G0W0 from r²SCAN + r²SCAN relaxation energies run on ordered Hf0.5Zr0.5O2 (space group P-1), Ti(Zr), ordered alloy (remark: less sure for a partly filled d or f shell; the host's gap may be too narrow; not converged with the cell's size; not checked against measurements) finished: acceptor level (−1/0) above Ev = 3.92 eV
ωB97M-V//r²SCAN+rVV10 run on (10-14) facet of MnCl2, reaction Mn* + 2 Cl* + TMEDA(g) → Mn vacancy + MnCl2(TMEDA)(g) (TMEDA = tetramethylethylenediamine) at a top Mn atom (originally bonded to 5 Cl), simulation cell with a 1.58 nm² cross-section parallel to the surface (remark: not checked against measurements) finished: net reaction energy per atom removed = 0.92 eV
LAK ΔSCF on r²SCAN geometries run on InGaZnO4 (amorphous, quench rate = 3 K/ps), O atom (neighbours Ga at 1.80 Å (which has 4 O), Zn at 1.94 Å (4 O), Zn at 1.95 Å (4 O)), defect-free, melt-quenched sample 1 (remark: not checked against measurements; a learned potential made the glass) finished: oxygen 1s core-level binding energy minus its mean value in the film without defects = -0.34 eV
DD-r²SCAN run on beta-Si3N4 (space group P63/m), N on Si's site, net spin 1 μB at charge -2 and 0 μB at charge -3 (remark: such values missed their lab check) finished: Franck–Condon relaxation energy in charge state -2 after a vertical transition from charge state -3 = 2.17 eV, Huang–Rhys factor S for relaxation in charge state -2 from the geometry of charge state -3 = 38, effective phonon energy at charge -2, -2/-3 configuration coordinate = 54 meV, Franck–Condon relaxation energy in charge state -3 after a vertical transition from charge state -2 = 1.78 eV, Huang–Rhys factor S for relaxation in charge state -3 from the geometry of charge state -2 = 25, effective phonon energy at charge -3, -2/-3 configuration coordinate = 68 meV
DLPNO-CCSD(T)/CBS//B3LYP-D4 plus ωB97M-V/SMD solvation run on acidic Si–O hydrolysis (cluster: Si(OH)3-OSi(OH)3, model for: SiO2, etchant: aq. H3O⁺), associative attack at 1 molar etchant, with 3 more water molecules included explicitly (remark: this method missed its lab check; probably too high, as the hydronium must stay beside the bond) finished: ΔG‡(25 °C, largest rise from reactants or any earlier minimum) = 94.7 kJ mol⁻¹, log₁₀(k_TST/s⁻¹) per bond (25 °C, [etchant] = 1 M) = -3.8
r²SCAN on r²SCAN+rVV10 geometries run on hydroxylated α-Al2O3(0001) surface with 15.3 bridging OH groups per nm², intact adsorbed BBr3, adsorbate coverage of 0.73 per nm² (remark: a bond of the surface opens) finished: adsorbate-induced vacuum level shift relative to the adsorbate-free surface = 1.32 eV
HSE06 at r²SCAN's lattice run on rutile SnO2, O(i), q = +1, point group C1, approximately C2 finished: length of the defect's O-O bond = 1.298 angstrom
r2SCAN run on coincidence interface of RuAl(110) with Ti(0001), CSL-type match of 10:18 surface cells, in-plane rotation 5.3°, Ti strain -2.2% and -4.2% (remark: this method missed its lab check; an idealized interface; the partner is strained, as a thick film wouldn't be) finished: interfacial adhesion energy = 4.82 J/m^2
r²SCAN-D4//ωB97X-D3(BJ) run on gas-phase dissociative electron attachment e⁻ + nPrOH → CH3CH2CHOH + H⁻, parent molecule: 1-propanol (remark: not checked against measurements) finished: 0 K thermochemical threshold energy = 3.10 eV
r²SCAN+rVV10 run on hydroxylated β-Ga2O3(010) surface (5.8 terminal OH nm⁻², 5.8 bridging OH nm⁻²) after substitution of Br for 5.8 OH nm⁻², simulation cell with a 1.37 nm² cross-section parallel to the surface finished: valence band maximum of the slab's upper half relative to vacuum = -7.11 eV, lowest unoccupied eigenvalue of the upper half of the slab, aligned to the vacuum level = -4.55 eV
r2SCAN run on amorphous In-Ga-Zn oxide (In:Ga:Zn = 1:3:2), 12 O atoms (those within 4 Å of the defect) at an O vacancy (charge +2; the missing O was bonded to 1 In, 1 Ga and 1 Zn; nearest metals In at 2.4 Å, Zn at 2.4 Å, Ga at 3.2 Å, Ga at 3.3 Å and In at 3.4 Å) (remark: not checked against measurements; a learned potential made the glass; includes a lasting rearrangement of the glass; without the cell's charged background, about 0.2 eV higher per unit of positive charge) finished: average O 1s XPS binding-energy shift (initial-state approximation, referenced to the same atoms without the defect) = 0.26 eV
r²SCAN + a Boltzmann size-effect model run on MnP-type RhSi, (001)-oriented single crystal, current direction [010], completely diffuse boundary scattering at the surfaces (remark: not checked against measurements; its bulk resistivity comes from a calculation that missed its lab check) finished: 295 K resistivity of a square nanowire, 5 nm × 5 nm cross-section = 39.5 micro-ohm cm, 295 K resistivity of a square nanowire, 10 nm × 10 nm cross-section = 31.2 micro-ohm cm, 295 K resistivity of a square nanowire, 20 nm × 20 nm cross-section = 27.3 micro-ohm cm
RPBE run on B2 CaCd finished: lattice parameter along the a axis = 3.920 angstrom [observed: a = 3.83 Å (bcc)]
ωB97M-V//ωB97X-D3(BJ) run on the gas-phase dissociative ionization e⁻ + FeI2(CO)4 → FeI2(CO)3⁺ (rearranged) + CO + 2 e⁻ (remark: not checked against measurements; a ground state's spin is unsure; spin-contaminated; lacks the spin-orbit correction) finished: 0 K thermochemical threshold energy = 9.70 eV
ωB97X-D3(BJ) run on the product complex of the gas-phase protolysis Mo(N(CH3)2)4 + HCl → Mo(N(CH3)2)3Cl + HN(CH3)2, singlet finished: r(Mo–N) of the scissile bond = 2.47 angstrom, Mo–N Mayer BO (bond cleaved in the reaction) = 0.25, r(H–Cl) of the scissile bond = 2.39 angstrom, H–Cl Mayer BO (bond cleaved in the reaction) = 0.04, molybdenum–chlorine distance for the bond that the reaction forms = 2.39 angstrom, Mo-Cl MBO (bond formed on reaction) = 0.85
r²SCAN+rVV10//rev-vdW-DF2 run on BiI3-type VBr3 (remark: not checked against measurements; open d shells are described poorly without a U) finished: ΔEf (from solid V and Br₂ gas) = -1.4 eV/atom
r²SCAN+rVV10 run on isolated slab with 8 metal-atom layers built from bulk ferroelectric Pca21 ZrO2 in the (101) orientation, polar axis c, in-plane lattice relaxed, with areas as cut, with 1 × (OH⁻ added on the positive face and H⁺ added on the negative face) per 37 Å² cell (remark: not checked against measurements) finished: average M–O_2c bond length on the positive polar face = 2.01 angstrom, mean net Bader charge of O coordinated to 2 metal atoms at the positive polar face = -1.27 e, average M–O_3c bond length on the positive polar face = 2.18 angstrom, mean net Bader charge of O coordinated to 3 metal atoms at the positive polar face = -1.33 e, mean bond length ⟨d⟩ between OH and its 2 cation neighbours on the face with positive bound charge = 2.21 angstrom, avg. Bader partial charge of OH (bound to 2 cations, positive polar surface) = -0.70 e
RPBE//rev-vdW-DF2 run on reaction AlH2(N(CH3)3)* → AlH(N(CH3)3)* + H* on Al-terminated γ-TiAl(110) finished: activation barrier relative to the adsorbed reactant = 0.26 eV
RPBE//rev-vdW-DF2 run on AlF2I* → AlFI* + F* on Al/Co-terminated CoAl(110) (remark: this method puts whole depositions too far uphill; a pose with a barely broken bond is lower; a bond is so stretched that an adsorbate may be little more than its pieces) finished: ΔrE for separately adsorbed species = -0.12 eV
r²SCAN + transition-state theory with a kT/h prefactor run on a Si dangling bond (backed by two N and one O) near the interface of Si2N2O on Si(001), 3.5 Å into the amorphous Si2N2O from interface 1, total charge 0, reaction: Si-H + H′2 → Si-H′ + HH′ (remark: one path at one site in one model; not checked against measurements) finished: log10 of the zero-point-energy-corrected forward reaction frequency in Hz (s⁻¹) at 125 °C = -11.0, log10 of the zero-point-energy-corrected forward reaction frequency in Hz (s⁻¹) at 400 °C = -1.0, log10 kr (s⁻¹, ZPE-corrected, T = 125 °C) = -19.4, log10 kr (s⁻¹, ZPE-corrected, T = 400 °C) = -6.0
r²SCAN+rVV10//rev-vdW-DF2 run on the reaction Sc(cyclo[CCHCHCHCH])* → Sc* + cyclo[CCHCHCHCH]* on Al/Sc-terminated Al3Sc(111) (remark: this method puts whole depositions too far uphill) finished: ΔrE for separately adsorbed species = 1.34 eV
harmonic transition-state theory on RPBE//rev-vdW-DF2 run on cyclo[C(CH2CH3)CH2CH2CH2CH2]_ads → cyclo[C(CH2CH3)CH2CH2CH2CH]_ads + H_ads at the cobalt (0001) surface finished: 200 °C forward rate constant, log10(k/s⁻¹) = 9.1, 300 °C forward rate constant, log10(k/s⁻¹) = 9.8, 400 °C forward rate constant, log10(k/s⁻¹) = 10.2, log10 of the reverse rate constant in s⁻¹ at 300 °C, per site at unit coverages = 5.1
HSE06 on r²SCAN geometries run on amorphous phase of In-Ga-Zn-O with 4:2:3 cation stoichiometry, O atom (bonded to 2 In, 1 Ga and 1 Zn; 2.86 Å from the defect) at an O vacancy holding two H (charge +2; as one H on metal and a hydroxyl; the missing O was bonded to 1 In, 1 Ga and 2 Zn; nearest metals Ga at 1.8 Å, Zn at 2.1 Å, In at 2.5 Å, Zn at 2.9 Å and Zn at 3.5 Å) (remark: such values missed their lab check; a learned potential made the glass; the sign means little, as η is near 1) finished: ¹⁷O C_Q = 3.04 MHz
harmonic transition-state theory on optB88-vdW//rev-vdW-DF2 run on CH3CH2CH2(ads) → CH3CHCH2(ads) + H(ads) on the Ru(10-15) surface (remark: the same calculation in rev-vdW-DF2 missed its lab check on barriers) finished: 200 °C forward rate constant, log10(k/s⁻¹) = 12.7, 300 °C forward rate constant, log10(k/s⁻¹) = 12.7, 400 °C forward rate constant, log10(k/s⁻¹) = 12.8, log10 of the reverse rate constant in s⁻¹ at 300 °C, per site at unit coverages = 6.7
ωB97M(2)//PBE0-D3(BJ) run on gas-phase reaction YCp2Et → YCp2 + Et (remark: not checked against measurements) finished: enthalpy of bond dissociation at 298 K = 275.3 kJ mol⁻¹
DD-r²SCAN run on 4H-SiC (space group P63mc), Rh(Si), at the h site of Si, total magnetic moment 1 μ_B for q = 0 and 2 μ_B for q = -1 (remark: from an extrapolated curve; such barriers missed their lab check, and real ones can be far lower) finished: classical thermal barrier for electron capture from the 1D configuration-coordinate model, starting charge state 0 = 0.61 eV
LDA run on polar Pca2₁ orthorhombic HfO2, coherent (nucleation-free) switching via the tetragonal phase, (101) film, -3% biaxial strain (remark: not checked against measurements; the tetragonal structure is no minimum here, so the path may pass by others) finished: energy barrier to polarisation reversal, ΔEb = 66.8 meV per formula unit, switched charge density along c divided by two (Ps) = 62.8 μC/cm²
r²SCAN+rVV10 run on hydrogenated a-SiCN containing 39 atom % H (Si36N22C28H54 supercell), reaction Si-H + HBr → Si-Br + H2 of one molecule with one Si-H bond, single representative site, d(Si–H) = 1.49 Å, attacked Si coordination: 2 H + 2 C, leaving H coordination: 1 Si (remark: not checked against measurements; the glass is a bond-switching model) finished: reactant complex energy with respect to the isolated molecule and the empty glass = -0.38 eV
r2SCAN run on zinc-blende Ge0.5Si0.5 (space group F-43m), Cr(Ge), ordered supercell, q = 0, 2 unpaired spins finished: isotropic on-site force constant of Cr = 10.9 eV/Å²
rev-vdW-DF2 run on Rh(CH2CHCH2)(CO)2 on the (111) surface of rhodium finished: minimum Rh-Rh bond length between adsorbate and surface = 2.55 angstrom, d(C_ads–Rh_surf), shortest = 1.91 angstrom, largest Rh-C bond length inside the adsorbate = 2.18 angstrom, intra-adsorbate C–C bond length = 1.41 angstrom, length of the C–O bond in the adsorbed state = 1.18 angstrom
LAK on r²SCAN geometries run on amorphous phase of In-Ga-Zn-O with 1:3:6 cation stoichiometry, O atom (bonded to 1 In, 1 Ga and 2 Zn; 2.56 Å from the defect) at an O vacancy holding one H (charge -1; as H on metal; the missing O was bonded to 1 Ga and 2 Zn; nearest metals Ga at 1.5 Å, Zn at 1.7 Å, Zn at 1.8 Å, Zn at 2.7 Å and Ga at 3.3 Å) (remark: such values missed their lab check; a learned potential made the glass; metals trap two of the electrons, and in HSE06 such forms are almost never as stable as charge +1) finished: ¹⁷O C_Q = -2.45 MHz
scalar-relativistic r²SCAN run on pair of neutral Be and I atoms in vacuum, lowest of the calculated electronic states (remark: the basis may hold a barely bound electron too tightly) finished: HOMO energy at 0.3 Å = -1.00 eV